| Compound | Case | Functional | Br(4p) character of the attached electron's orbital at the anion's equilibrium geometry [%] | N(2p) character of the attached electron's orbital at the anion's equilibrium geometry [%] |
|---|---|---|---|---|
| gaseous NBr3 | name: nitrogen tribromide | ωB97M-V//ωB97X-D3(BJ) | 88 | 8 |